Calculated properties

Sb2 Sn1 Te4, Al_Sn defect in a sheet, at an equibiaxial in-plane strain of +1%, 1 of every 4 replaced
functional: MACE-MPA-0+D3(BJ) (machine-learned potential)
substitution energy E_sub: 0.1 eV

Cd3 Hg2 S4 Se1 (#160)
functional: MACE-MPA-0+D3(BJ) (machine-learned potential)
lowest zone-centre optic mode frequency (negative when imaginary): 16.51 cm⁻¹